compound, system, theory, remark, nuclear quadrupole coupling constant C_Q of ¹⁷O [MHz]
amorphous InGaZnO4 quenched at 270 K/ps, "O atom (bonded to 1 In, 1 Ga and 2 Zn; to 2 In and 2 Zn without the defect; 3.49 Å from the defect) at an O vacancy (charge 0; the missing O was bonded to 1 In, 1 Ga and 2 Zn; nearest metals Ga at 1.5 Å, Zn at 1.8 Å, In at 2.3 Å, Zn at 2.6 Å and Ga at 3.4 Å)", HSE06 on r²SCAN geometries, "such values missed their lab check; a learned potential made the glass; the structure isn't a minimum in HSE06; includes a lasting rearrangement of the glass; the sign means little, as η is near 1", -1.90